DFT results

α-cristobalite SiO2(101) with 4.9 NH2 per nm², band of the Si-N stretch of NH2 bonded to Hf and Si (one mode per cell) at the reacting site after the step N-H* + Hf(NEtMe)4 → N-Hf(NEtMe)3* + HNEtMe, 1.6 nm² cell by rev-vdW-DF2 (remark: not checked against measurements; one of several forms of this termination; the product may have lower forms; less sure, as it couples to atoms that were held) -> IR intensity per cell with the field normal to the surface 71 km/mol